With DFT (PBEsol), we obtain for orthorhombic Hg₄SnSe₂Te₃ [No. 44] a density of states within about 0.2 eV of the Fermi level of 0.318 states/eV per atom.
Calculations on orthorhombic CuGeO₃ [No. 51] (+1.5% shear strain between [001] and [100]) with rev-vdW-DF2 yield a density of states within about 0.2 eV of the Fermi level of 0.249 states/eV per atom, a spin polarisation near the Fermi level of -42.52 %, a largest spin moment on one atom of 0.587 μB, an energy relative to the unstrained cell of 0.211 meV/atom and a shear stress of 0.359 GPa.
Calculations on hexagonal intermetallic CaFe₅ [No. 191] with DFT (r2SCAN) yield a density of states within about 0.2 eV of the Fermi level of 0.756 states/eV per atom, a spin polarisation near the Fermi level of -67.86 % and a largest spin moment on one atom of 2.832 μB.
With LAK, we obtain for tetragonal Pt₅CuP (platinum copper phosphide) [No. 123] (-1.2% uniaxial strain along [100]) a density of states within about 0.2 eV of the Fermi level of 0.697 states/eV per atom.